Calculated properties

1. the gas-phase dissociation AlMe(SiH3) → Al(SiH3) + CH3: CCSD(T)//ωB97X-D3(BJ) (remark: not checked against measurements) bond dissociation energy at 0 K 2.01 eV
2. amorphous InGaZnO_x (In/Ga/Zn molar ratio 5/1/3), O atom (bonded to 2 In and 1 Ga; 3.46 Å from the defect) at an O vacancy holding one H (charge +1; as H on metal; the missing O was bonded to 2 In, 1 Ga and 1 Zn; nearest metals In at 2.0 Å, In at 2.2 Å, Zn at 2.5 Å, Ga at 2.8 Å and Zn at 3.6 Å): HSE06 on r2SCAN geometries (remark: such values missed their lab check; a learned potential made the glass; the structure isn't a minimum in HSE06) quadrupole coupling C_Q of ¹⁷O 5.46 MHz
3. amorphous Ga-Zn oxide (Ga:Zn = 1:2), Zn atom (bonded to 4 O; 3.61 Å from the defect) at interstitial H (charge -1; as a hydroxyl; nearest metals Zn at 2.5 Å, Zn at 2.7 Å, Zn at 2.8 Å, Ga at 2.9 Å and Ga at 3.0 Å): r²SCAN (remark: not checked against measurements; a learned potential made the glass; it may ionize in a larger cell; metals trap two of the electrons, and in HSE06 such forms are almost never as stable as charge +1; without the cell's charged background, about 0.2 eV higher per unit of positive charge; with the core hole its sign may differ) initial-state Zn 1s binding-energy shift (relative to its element's mean in the defect-free film) -0.56 eV, initial-state Zn 1s binding-energy shift (relative to the same atom without the defect) -0.05 eV
4. gas-phase dissociative electron attachment e⁻ + LaCl2(OMe) → LaCl(OMe)⁻ + Cl: CCSD(T)//ωB97X-D3(BJ) (remark: not checked against measurements) thermochemical threshold energy at 0 K 4.16 eV